DFT results

* zinc-blende gallium(III) phosphide in F-43m, substitutional Cu impurity at the Ga site (Cu_Ga), -2 charge state, excluding phonon scattering by free carriers: PBEsol (partly with r2SCAN force constants) + T-matrix and Boltzmann transport (remark: the same calculation in r2SCAN missed its lab check on dopants that give free carriers; the defect's scattering is probably a little low; the change in the bonds probably reaches beyond the atoms calculated) phononic thermal conductivity at room temperature with 1 × 10¹⁷ defects per cubic centimeter 96.9 W/(m K), phononic thermal conductivity at room temperature with 1 × 10¹⁸ defects per cubic centimeter 96.7 W/(m K), κ_lat(300 K) at a defect concentration of 1×10¹⁹ cm⁻³ 94.3 W/(m K), lattice contribution to the thermal conductivity at room temperature with 1 × 10²⁰ defects per cm³ 77.4 W/(m K), lattice thermal conductivity at room temperature for a defect concentration of 1 × 10²¹ cm⁻³ 39.5 W/(m K)
* zinc-blende indium(III) arsenide in F-43m, substitutional Ca impurity at the In site (Ca_In), N_defect = 1e20 cm^-3, charge state -1, free-carrier scattering omitted: PBEsol (partly with r2SCAN force constants) + T-matrix and Boltzmann transport (remark: the same calculation in r2SCAN missed its lab check on dopants that give free carriers; the defect's scattering is probably a little low; the host's gap nearly or wholly closes in this functional) phonon thermal conductivity at room temperature with defect-induced force-constant changes but no mass difference 9.81 W/(m K)
* 3C-silicon carbide in F-43m, substitutional K impurity at the C site (K_C), N_defect = 1e20 cm^-3, charge state +3, free-carrier scattering omitted: HSE06 (partly with r2SCAN force constants) + T-matrix and Boltzmann transport (remark: the same calculation in r2SCAN missed its lab check on dopants that give free carriers; the defect's scattering is probably a little low; may not be converged in the phonon mesh; from a small supercell, whose images affect the defect strongly) 300 K lattice thermal conductivity with phonon MFPs boundary-limited to 20 nm 28.5 W/(m K), 300 K lattice thermal conductivity with phonon MFPs boundary-limited to 100 nm 61.1 W/(m K), 300 K lattice thermal conductivity with phonon MFPs boundary-limited to 1000 nm 101 W/(m K)
* α-aluminium oxide in R-3c, substitutional Ga impurity at the Al site (Ga_Al), neutral point defects, number density 1·10²⁰ cm⁻³: r2SCAN + T-matrix and Boltzmann transport (remark: this method missed its lab check) in-plane (⊥ c) lattice thermal conductivity at room temperature 33.5 W/(m K), κph(300 K) along c 34.3 W/(m K)
* monoclinic gallia, H at an interstitial site (H_i), q = +1, without scattering by free carriers, defect density 1e20 cm^-3, b < c < a setting: HSE06 (partly with r2SCAN force constants) + T-matrix and Boltzmann transport (remark: the same calculation in r2SCAN missed its lab check on dopants that give free carriers; the defect's scattering is probably a little low) lattice thermal conductivity along the a axis at room temperature 11.7 W/(m K), phonon thermal conductivity in the b direction at room temperature 18.7 W/(m K), lattice thermal conductivity κL along c* at room temperature 15.7 W/(m K)
* cubic diamond (carbon), substitutional Mo dopant (Mo_C), charge state -1, 1 unpaired electron, free-carrier scattering neglected: r2SCAN + T-matrix and Boltzmann transport (remark: this method missed its lab check on dopants that give free carriers; leaves out scattering by the defect's spin or reorientation; rough, as it's largely extrapolated to long waves; rough, as its electronic state depends on the k-points; the force constants are rough) lattice thermal conductivity at room temperature for a defect concentration of 1 × 10²¹ cm⁻³ 115 W/(m K)
* ZnInGaO4 in R3m, Al on In's site, ordered model, neutral, 1e20 defects/cm³: PBEsol (partly with r2SCAN force constants) + T-matrix and Boltzmann transport (remark: the same calculation in r2SCAN missed its lab check; the real, disordered material conducts heat much less well) in-plane (⊥ c) lattice thermal conductivity at room temperature 23.4 W/(m K), κph(300 K) along c 17.6 W/(m K)
* B1 magnesia, substitutional Au impurity at the Mg site (Au_Mg), N_defect = 1e20 cm^-3, charge state -1, free-carrier scattering omitted: HSE06 (partly with r2SCAN force constants) + T-matrix and Boltzmann transport (remark: the same calculation in r2SCAN missed its lab check on dopants that give free carriers; may not be converged in the phonon mesh) κ_lat at room temperature with the defects modeled as pure mass disorder 42.0 W/(m K)
* bixbyite indium sesquioxide in Ia-3, substitutional S impurity at the O site (S_O), neutral point defects, number density 1·10²⁰ cm⁻³: HSE06 (partly with r2SCAN force constants) + T-matrix and Boltzmann transport (remark: the same calculation in r2SCAN missed its lab check) κ_lat at room temperature with the defects modeled as pure mass disorder 12.7 W/(m K), phonon thermal conductivity at room temperature with defect-induced force-constant changes but no mass difference 11.7 W/(m K)
* wurtzite zinc(II) oxide in P63mc, substitutional Al impurity at the Zn site (Al_Zn), N_defect = 1e20 cm^-3, charge state +1, free-carrier scattering omitted: HSE06 (partly with r2SCAN force constants) + T-matrix and Boltzmann transport (remark: the same calculation in r2SCAN missed its lab check on dopants that give free carriers; the defect's scattering is probably a little low) in-plane (⊥ c) lattice thermal conductivity at room temperature 45.0 W/(m K), κph(300 K) along c 46.6 W/(m K)
* wurtzite gallium(III) nitride in P63mc, F at an interstitial site (F_i), q = -1, w/o free-carrier scattering, directional avg.: r2SCAN + T-matrix and Boltzmann transport (remark: this method missed its lab check on dopants that give free carriers; the defect's scattering is probably a little low) phononic thermal conductivity at room temperature with 1 × 10¹⁷ defects per cubic centimeter 240 W/(m K), phononic thermal conductivity at room temperature with 1 × 10¹⁸ defects per cubic centimeter 239 W/(m K), κ_lat(300 K) at a defect concentration of 1×10¹⁹ cm⁻³ 227 W/(m K), lattice contribution to the thermal conductivity at room temperature with 1 × 10²⁰ defects per cm³ 163 W/(m K), lattice thermal conductivity at room temperature for a defect concentration of 1 × 10²¹ cm⁻³ 67.2 W/(m K)
* B3 aluminum antimonide, substitutional H impurity at the Sb site (H_Sb), charge state -2, off-site H (interstitial–vacancy-like), free-carrier scattering neglected, defect concentration 1×10²⁰ cm⁻³: r2SCAN + T-matrix and Boltzmann transport (remark: this method missed its lab check on dopants that give free carriers; rough, as an atom is too loosely held to be harmonic) κ_lat at room temperature with the defects modeled as pure mass disorder 31.0 W/(m K)
* zinc-blende BP in F-43m, Zr on B's site, charge +1, Zr relaxed off the site, no free-carrier scattering: PBEsol (partly with r2SCAN force constants) + T-matrix and Boltzmann transport (remark: the same calculation in r2SCAN missed its lab check on dopants that give free carriers; from a small supercell, whose images affect the defect strongly) phononic thermal conductivity at room temperature with 1 × 10¹⁷ defects per cubic centimeter 487 W/(m K), phononic thermal conductivity at room temperature with 1 × 10¹⁸ defects per cubic centimeter 439 W/(m K), κ_lat(300 K) at a defect concentration of 1×10¹⁹ cm⁻³ 296 W/(m K), lattice contribution to the thermal conductivity at room temperature with 1 × 10²⁰ defects per cm³ 121 W/(m K)
* c-boron nitride, substitutional Sn impurity at the B site (Sn_B), N_defect = 1e20 cm^-3, charge state +1, free-carrier scattering omitted: HSE06 (partly with r2SCAN force constants) + T-matrix and Boltzmann transport (remark: the same calculation in r2SCAN missed its lab check on dopants that give free carriers; the defect's scattering is probably a little low; from a small supercell, whose images affect the defect strongly) phonon thermal conductivity at room temperature with defect-induced force-constant changes but no mass difference 482 W/(m K)
* monoclinic zirconium oxide in P21/c, substitutional Mg impurity at the Zr site (Mg_Zr), direction-averaged, q = -2, n_def = 1e20 cm⁻³, carrier-phonon scattering not included: r2SCAN + T-matrix and Boltzmann transport (remark: this method missed its lab check on dopants that give free carriers; the defect's scattering is probably a little low; the host's anharmonic force constants fit less well than usual) 300 K lattice thermal conductivity with phonon MFPs boundary-limited to 20 nm 4.68 W/(m K), 300 K lattice thermal conductivity with phonon MFPs boundary-limited to 100 nm 6.61 W/(m K), 300 K lattice thermal conductivity with phonon MFPs boundary-limited to 1000 nm 8.53 W/(m K)
* monoclinic hafnium dioxide, substitutional P impurity at the O site (P_O), P relaxed away from the three-coordinate oxygen site, resembling a vacancy–interstitial complex, +5 charge state, 1×10²⁰ defects per cm³, electron–phonon scattering not included, orientationally averaged: HSE06 (partly with r2SCAN force constants) + T-matrix and Boltzmann transport (remark: the same calculation in r2SCAN missed its lab check on dopants that give free carriers; the host's anharmonic force constants fit less well than usual) κ_lat at room temperature with the defects modeled as pure mass disorder 12.9 W/(m K)
* zinc-blende indium(III) phosphide, substitutional Au impurity at the In site (Au_In), N_defect = 1e20 cm^-3, charge state -2, free-carrier scattering omitted: HSE06 (partly with r2SCAN force constants) + T-matrix and Boltzmann transport (remark: the same calculation in r2SCAN missed its lab check on dopants that give free carriers; the defect's scattering is probably a little low) phonon thermal conductivity at room temperature with defect-induced force-constant changes but no mass difference 31.1 W/(m K)
* wurtzite beryllia in P63mc, substitutional F impurity at the O site (F_O), direction-averaged, q = +1, n_def = 1e20 cm⁻³, carrier-phonon scattering not included: PBEsol (partly with r2SCAN force constants) + T-matrix and Boltzmann transport (remark: the same calculation in r2SCAN missed its lab check on dopants that give free carriers; the defect's scattering is probably a little low) 300 K lattice thermal conductivity with phonon MFPs boundary-limited to 20 nm 48.4 W/(m K), 300 K lattice thermal conductivity with phonon MFPs boundary-limited to 100 nm 115 W/(m K), 300 K lattice thermal conductivity with phonon MFPs boundary-limited to 1000 nm 197 W/(m K)
* β-Si3N4 in P63/m, B on Si's site, charge -1, no free-carrier scattering, 1e20 defects/cm³, averaged over directions: PBEsol (partly with r2SCAN force constants) + T-matrix and Boltzmann transport (remark: the same calculation in r2SCAN missed its lab check on dopants that give free carriers; the defect's scattering is probably a little low; this method makes the pure crystal's conductivity far too high) 300 K lattice thermal conductivity with phonon MFPs boundary-limited to 20 nm 20.7 W/(m K), 300 K lattice thermal conductivity with phonon MFPs boundary-limited to 100 nm 48.9 W/(m K), 300 K lattice thermal conductivity with phonon MFPs boundary-limited to 1000 nm 97.5 W/(m K)
* zinc-blende gallium(III) arsenide, Al at an interstitial site (Al_i), N_defect = 1e20 cm^-3, charge state +1, free-carrier scattering omitted: HSE06 (partly with r2SCAN force constants) + T-matrix and Boltzmann transport (remark: the same calculation in r2SCAN missed its lab check on dopants that give free carriers; the defect's scattering is probably a little low) κL (300 K, massless defect, IFC perturbation only) 24.5 W/(m K)
* c-silicon, substitutional Au dopant (Au_Si), N_defect = 1e20 cm^-3, charge state +1, free-carrier scattering omitted: r2SCAN + T-matrix and Boltzmann transport (remark: this method missed its lab check on dopants that give free carriers; rough, as its electronic state depends on the k-points; rough, as an atom is too loosely held to be harmonic; sensitive to a small gap between the defect's levels) κ_lat at room temperature with the defects modeled as pure mass disorder 58.8 W/(m K), phonon thermal conductivity at room temperature with defect-induced force-constant changes but no mass difference 38.3 W/(m K)
* rutile stannic oxide, vacancy on O's site, direction-averaged, q = +2, n_def = 1e20 cm⁻³, carrier-phonon scattering not included: PBEsol (partly with r2SCAN force constants) + T-matrix and Boltzmann transport (remark: the same calculation in r2SCAN missed its lab check on dopants that give free carriers; the defect's scattering is probably a little low; a lower structure may have been missed; this charge state may not be the stable one) 300 K lattice thermal conductivity with phonon MFPs boundary-limited to 20 nm 9.09 W/(m K), 300 K lattice thermal conductivity with phonon MFPs boundary-limited to 100 nm 15.4 W/(m K), 300 K lattice thermal conductivity with phonon MFPs boundary-limited to 1000 nm 22.5 W/(m K)
* zinc-blende gallium antimonide in F-43m, substitutional B impurity at the Ga site (B_Ga), electrically neutral: r2SCAN + T-matrix and Boltzmann transport (remark: this method missed its lab check) phononic thermal conductivity at room temperature with 1 × 10¹⁷ defects per cubic centimeter 36.2 W/(m K), phononic thermal conductivity at room temperature with 1 × 10¹⁸ defects per cubic centimeter 36.1 W/(m K), κ_lat(300 K) at a defect concentration of 1×10¹⁹ cm⁻³ 34.5 W/(m K), lattice contribution to the thermal conductivity at room temperature with 1 × 10²⁰ defects per cm³ 25.9 W/(m K), lattice thermal conductivity at room temperature for a defect concentration of 1 × 10²¹ cm⁻³ 11.8 W/(m K)
* diamond-cubic germanium, substitutional Te dopant (Te_Ge), N_defect = 1e20 cm^-3, charge state +2, free-carrier scattering omitted: r2SCAN + T-matrix and Boltzmann transport (remark: this method missed its lab check on dopants that give free carriers) 300 K lattice thermal conductivity with phonon MFPs boundary-limited to 20 nm 7.18 W/(m K), 300 K lattice thermal conductivity with phonon MFPs boundary-limited to 100 nm 14.3 W/(m K), 300 K lattice thermal conductivity with phonon MFPs boundary-limited to 1000 nm 24.7 W/(m K)